First-principles data

Q: What does r2SCAN meta-GGA give for orthorhombic ReGe2 (Pnma, No. 62)?
A: The ΔEf is 0.16 eV/atom.
Measurements on ReGe2 (phase not stated) find a formation enthalpy of -8.37 kJ/mol (vapor-tension measurements).

Q: What does r2SCAN meta-GGA give for orthorhombic Zr2Fe3Si (Cmcm, No. 63)?
A: The atomic volume is 14.7 Å³/atom.

Q: What does r2SCAN+U give for orthorhombic Ga7VMo8O32 (Fmm2, No. 42)?
A: The bulk modulus B0 is 219 GPa.

Task: estimate the HSE06 hybrid DFT result for monoclinic Sr5CaO6 (C2/m, No. 12).
Answer: theoretical minimum direct band gap 4.95 eV

Q: What does r2SCAN meta-GGA give for interstitial Al in HfNb5C6 (C2/m)?
A: The binding energy of a single interstitial Al atom is -6.00 eV, the voltage on addition of one Al atom is -2.00 V, the ΔV on adding one Al atom is 19.9 Å³ and the change in total magnetic moment of the cell on adding one Al atom is 0.00 μB.

Task: estimate the r2SCAN+rVV10 result for the (001) face of tetragonal HfZr4N4 (I4/m, No. 87).
Answer: work function φ 2.85 eV

Q: What does HSE06 hybrid DFT give for SnB4O7 (Pmn21)?
A: The atomic volume is 8.5 Å³/atom.

Q: What does r2SCAN+rVV10 give for tetragonal Cu3VO4 (I-42m, No. 121)?
A: The atomic volume is 11.3 Å³/atom.